Computed values

| formula | space group | case | method | remark | result |
|---|---|---|---|---|---|
| (110)-oriented orthorhombic SrAlO4B surface | Pccn | top layer O, then O | DFT-r2SCAN | - | outward shift δz of outer O atoms with respect to mid-slab -0.64 angstrom |
| (010)-oriented orthorhombic LiNa3P2O7 surface | C2221 | top layer Li, then half a layer of Na and 2 O | DFT-r2SCAN | - | energy of occupied surface states above the valence band maximum 0.24 eV; directionally averaged tensile surface stress 0.0 N/m |
| Sr2CaSn5 | Cmcm | (110) surface, ending in Sn over Sn and 2 Sr | DFT-r2SCAN | - | WF 3.2 eV |
| rhombohedral niobium disulfide (NbS2) | R3m | layer: kind 3 of 3 | r²SCAN+rVV10 | - | out-of-plane distance between a layer's outermost nuclei 3.05 angstrom; interlayer distance in the bulk crystal 6.01 angstrom; closest atomic contact between neighboring layers 3.46 angstrom |
| monoclinic Ga2InAs3 | Cc | neutral indium vacancy, In-rich regime | r²SCAN+rVV10 | - | defect formation energy (no ionic relaxation) 4.21 eV |
| (010)-oriented orthorhombic HfCa2S4 surface | Cmmm | top layer half a layer of HfS2, then S, from the bulk band edges | DFT-r2SCAN | - | VBM depth below vacuum 6.3 eV |
| (110)-oriented B2 AuEr surface | - | top layer AuEr, then AuEr | DFT-r2SCAN | - | directionally averaged tensile surface stress 1.7 N/m |
| (100)-oriented monoclinic PtSr2SbO6 surface | C2/m | top layer Sr, then O, from the bulk band edges | DFT-r2SCAN | The ionisation energy lies outside the usual range, so it may be wrong | VBM depth below vacuum 1.5 eV |
| LiCaYBr6 | P-31c | Na on Ca's site | r²SCAN+rVV10 with HSE06 band edges | further charges may be stable | charge-state transition level (0/-) referenced to the VBM 1.09 eV; charge-state transition level (0/-) under the CBM 4.13 eV |
| Ba6RhN2 | C2/m | - | r²SCAN+rVV10 | - | shortest Ba–N bond length 2.68 angstrom; shortest Ba–Rh bond length 2.94 angstrom |
| orthorhombic BaCuCO3F2 | Pbcm | neutral copper vacancy, Cu-rich regime | DFT-r2SCAN | - | defect formation energy (no ionic relaxation) 4.69 eV; change in net magnetic moment 1 μ_B |
| (10-10)-oriented C14 Co2Ta surface | P63/mmc | top layer Ta2Co, then 2 Co | DFT-r2SCAN | - | WF 4.2 eV |
| Sr2Cr0.75Al0.25TaO6 | Fm-3m | chemically disordered alloy | r²SCAN+U | The cell didn't keep the structure that is given, since the atoms of one kind of site moved 0.18 Å together, so its values are those of a distorted form | mean atomic volume 12 A^3/atom |
| trigonal CdMg2O3 | P-3m1 | magnesium self-interstitial | r²SCAN with HSE06 band edges | further charges may be stable | zero-phonon line for hole capture in charge state +1 2.80 eV; Franck–Condon relaxation energy on hole trapping by the +1 charge state 0.68 eV; luminescence band maximum for radiative capture of a hole by the defect with charge +1 2.12 eV; spectral width of the emission at T = 300 K (h⁺ capture, initial q = +1) 0.57 eV |
| 2H-tungsten diselenide | - | substitutional tin impurity at the selenium site | r²SCAN+rVV10 with HSE06 band edges | - | no. of unpaired e⁻ (charge +1) 1; no. of unpaired e⁻ (charge -1) 1; no. of unpaired e⁻ (charge -2) 0.00 |
| monoclinic Ti3PbO7 | P21/m | substitutional bismuth impurity at the lead site, defect formation energy minimized over growth conditions | r²SCAN with HSE06 band edges | further charges may be stable | defect formation energy E^f for a mid-gap Fermi level -0.60 eV |